Relaxed structures from a DFT study of a free-standing 1.08 nm thick (0001) film of Os (P63/mmc); 5 atomic layers, with 7.7 H atoms/nm² adsorbed in an ordered layer on the top face

They can include metastable forms, forms that only their symmetry keeps from distorting, and reference structures, such as a clean host or a free molecule. Many lattices were held, and may come from another functional.

A film (1 H and 10 Os atoms), relaxed in PBEsol:
11
Lattice="4.1108 2.3734 0 -1.3703 2.3734 0 0 0 23.6" pbc="T T F"
Os 1.323 0.764 7.524
Os 2.692 3.136 7.529
Os -0.046 1.555 9.588
Os 1.324 3.928 9.588
Os -0.045 3.138 11.766
Os 2.698 3.139 11.765
Os -0.046 1.555 13.934
Os 1.327 3.93 13.929
Os -0.065 3.126 16.026
Os 2.68 3.129 15.986
H -0.14 3.084 17.676

A film (1 H and 10 Os atoms), relaxed in PBEsol:
11
Lattice="4.1108 2.3734 0 -1.3703 2.3734 0 0 0 23.6" pbc="T T F"
Os 1.402 0.81 7.551
Os 2.773 3.183 7.551
Os 0.032 1.601 9.621
Os 2.776 1.603 9.617
Os 1.406 0.812 11.792
Os 2.784 3.189 11.789
Os 2.783 1.607 13.939
Os 0.041 1.606 13.957
Os 1.433 0.827 16.028
Os 2.766 3.179 16.053
H 0.012 0.007 17.129

A film (1 H and 10 Os atoms), relaxed in r2SCAN:
11
Lattice="4.1108 2.3734 0 -1.3703 2.3734 0 0 0 23.6" pbc="T T F"
Os 1.409 0.814 7.532
Os 2.774 3.184 7.534
Os 0.034 1.602 9.607
Os 2.776 1.603 9.603
Os 1.406 0.812 11.792
Os 2.78 3.187 11.788
Os 2.782 1.606 13.949
Os 0.038 1.604 13.967
Os 1.436 0.829 16.04
Os 2.765 3.179 16.074
H 0.008 0.005 17.141

A film (1 H and 10 Os atoms), relaxed in PBEsol:
11
Lattice="4.1108 2.3734 0 -1.3703 2.3734 0 0 0 23.6" pbc="T T F"
Os 1.344 0.811 7.526
Os 2.712 3.183 7.527
Os -0.026 1.603 9.596
Os 2.714 1.602 9.596
Os 1.346 0.813 11.766
Os 2.715 3.186 11.77
Os -0.023 1.604 13.916
Os 2.712 1.602 13.924
Os 1.299 0.785 16.001
Os 2.749 3.205 16.044
H 2.724 1.609 17.073

A film (1 H and 10 Os atoms), relaxed in r2SCAN:
11
Lattice="4.1108 2.3734 0 -1.3703 2.3734 0 0 0 23.6" pbc="T T F"
Os 1.341 0.81 7.508
Os 2.716 3.186 7.508
Os -0.028 1.602 9.582
Os 2.714 1.602 9.582
Os 1.344 0.812 11.767
Os 2.715 3.185 11.77
Os -0.026 1.603 13.93
Os 2.714 1.602 13.932
Os 1.291 0.781 16.016
Os 2.758 3.21 16.068
H 2.726 1.609 17.076
